We ran DFT-PBE on the AlScLuN$_{3}$ (010) surface (Imm2) (film thickness 4.5 Å) and found that its electron affinity is 2.3 eV.
When Ni$_{2}$Y$_{2}$SiTe (R3m) is calculated with DFT (LDA), the calculated width of the largest electronic gap close to E$_{F}$ is 0.355 eV and the calculated electronic gap between occupied and empty levels is 0.355 eV.
We ran DFT-PBE on a neutral Zn antisite on the Li site (Zn$_{Li}$) in ZnLi$_{6}$Cl$_{8}$ (Fm-3m) (30-atom simulation cell) and found that its mean outward NN displacement Δr around the defect is 0.117 Å and its maximum host-atom displacement Δr$_{max}$ is 0.147 Å.
We ran PET-OMAD-S (machine-learned potential) on a neutral vacant Si site (Va$_{Si}$) (site 1 of 2) in Pd$_{6}$Si$_{2}$Ge (P3) (27-atom supercell, referenced to the pure elements) and found that its defect formation enthalpy ΔH$_{f}$ is 2.7 eV.
When the ZnGaInO$_{4}$ (11-20) surface (R3m) (film thickness 6.7 Å) is calculated with DFT-PBE, the ionization energy is 6.3 eV.
When a neutral vacant Zr site (Va$_{Zr}$) in ZrGeTe$_{4}$ (Cmc2$_{1}$) (36-atom supercell, referenced to the pure elements) is calculated with DFT-r2SCAN, the defect formation enthalpy ΔH$_{f}$ is 5.4 eV.
When the In$_{6}$PN$_{5}$ (10-10) surface (P31m) (film thickness 16.4 Å) is calculated with DFT-r2SCAN, the electron affinity is 4.6 eV.
When O substituting for N in rock-salt ZrN (Fm-3m) (1 in 16) is calculated with DFT-PBE (remark: doubtful: it includes the strain energy of another functional's geometry), the energy of substitution is -1.3 eV.
When the CuAu-type PtNi (110) surface (film thickness 9.5 Å) is calculated with MEAM (force field), the E$_{surf}$ is 2.2 J/m^2.
When the ordered Sc$_{0.8}$Al$_{0.2}$N (100) surface (C2/m) (film thickness 13.6 Å) is calculated with SevenNet-0+D3(BJ) (machine-learned potential), the E$_{surf}$ is 3.6 J/m^2.
When a sheet of As2Se3 (P21/c) (1 layer) is calculated with DFT-HSE06, the calculated E$_{g}$ is 2.2 eV. Experiment gives bulk As2Se3 (P21/c) a band gap of 1.8 eV.
When the (010) surface of TaWGe2Si2 (Amm2) (7.0 Å film) is calculated with DFT-PBEsol, the mean density of states in a window of roughly ±0.2 eV centred on E$_{F}$ is 0.676 states/eV per atom.
When a neutral vacant Si site (Va$_{Si}$) (next to 1 Ge and 3 Si) in GeSi$_{4}$C (P3m1) (24-atom supercell, referenced to the pure elements) is calculated with SevenNet-l3i5 (machine-learned potential), the defect formation enthalpy ΔH$_{f}$ is 0.9 eV.
When the Al$_{3}$Ga$_{2}$P$_{2}$As$_{3}$ (100) surface (Imm2) (film thickness 4.0 Å) is calculated with DFT-PBE, the average nearest-neighbor distance is 2.352 Å, the slab thickness between the outermost nuclei is 2.747 Å and the shortest interatomic contact is 2.303 Å.
We ran PET-OMAD-S (machine-learned potential) on WVN$_{2}$ (Imm2) (remark: without LO-TO splitting) and found that its highest optical phonon frequency at Γ is 633 cm^-1.
We ran DFT-PBE on the ordered GaAs$_{0.2}$Sb$_{0.8}$ (100) surface (Imm2) (film thickness 6.5 Å) and found that its ionization energy is 4.7 eV.